With SevenNet-0 (machine-learned potential), we obtain for Cd8 O3 S2 Se1 Te2 [Pmm2] (remark: doubtful: it relaxed to a cell whose proportions differ from the given one's by over 8%) a cell volume per atom of 25 Å3/atom.
With PBEsol, we obtain for Co1 Fe1 Ti6 [C2/m] a cell volume per atom of 14 Å3/atom.
With r²SCAN+SOC, we obtain for In_Sc (q = 0) (12-fold site) in Al2 In1 Sc5 [I4/mcm] (supercell size: 32 atoms, reference: pure elements) (remark: doubtful: it includes the strain energy of another functional's geometry) a formation energy E_f of 0.4 eV.
With PBEsol, we obtain for the Au3 Cu1(10-11) surface [P6_3/mmc] (10.1 Å slab) a work function of 4.9 eV.
With AM05, we obtain for neptunium diarsenide (NpAs2) [P4/nmm] an electronic DOS in a window of about ±0.4 eV centered on the Fermi energy of 1.974 states/eV per atom, a spin polarization ratio near the Fermi energy of 79.55 % and a highest spin moment of any atom of 2.940 μ_B. When it is measured, the ordered moment is 1.45 μB (ZrSiS type, for Np).
With HSE06, we obtain for Ca1 Se4 Sn3 [Pm-3m] a heat of formation of -0.9 eV atom⁻¹.
With PBEsol, we obtain for V_O (q = 0) (6-fold site) in Nb1 O3 Sr1 [I4/mcm] (40-site supercell) an electronic DOS in a window of about ±0.4 eV centered on the Fermi energy of 0.294 states/eV per atom.
With r²SCAN+D3(BJ), we obtain for the Ag2 Al1(100) surface [C2/c] (14.2 Å slab) a work function of 4.2 eV.
Calculations on a (10-11)-oriented film of hafnium diboride (HfB2) (approximately 15 Å thick, with V on the outermost Hf sites) with HSE06 yield an electronic DOS in a window of about ±0.2 eV centered on the Fermi energy of 0.162 states/eV per atom.
With TM, we obtain for ZrRu17 [C2/m] (middle pair) an electronic DOS in a window of about ±0.4 eV centered on the Fermi energy of 0.886 states/eV per atom.
With PET-OMAD-S (machine-learned potential), we obtain for BeHg4Se3S2 [Imm2] a cell volume per atom of 25 Å3/atom.
Calculations on the orthorhombic iron(II) disulfide(100) surface (11.0 Å slab) with HSE06 yield a theoretical band gap Eg of 0.0 eV.
Calculations on Te_Se (q = 0) (site 1 of 3) in Nb2 Se3 Te1 [P-6m2] (supercell size: 36 atoms, reference: pure elements) with r²SCAN+SOC (remark: doubtful: it includes the strain energy of another functional's geometry) yield a formation energy E_f of 0.8 eV.
With HSE06, we obtain for O_i (q = 0) in Lu1 O6 Ra2 Sb1 [Fm-3m] (30-site supercell) (remark: doubtful) a theoretical maximum gap around the Fermi energy of 2.642 eV.
With rVV10, we obtain for Ni_Ir in Al1 Co1 Ir1 Ti1 [P4mm] (substitution level 1/8) an electronic DOS in a window of about ±0.4 eV centered on the Fermi energy of 0.747 states/eV per atom.
Calculations on a sheet of Ge2Te3 [P-31m] (4 layers) with HSE06 yield an electronic DOS in a window of about ±0.2 eV centered on the Fermi energy of 0.295 states/eV per atom.